Compound	Symmetry	Case	Method	Mean atomic volume [A^3/atom]
In2SnS	I-42d	+1.5% biaxial strain in the (001) plane	r²SCAN	31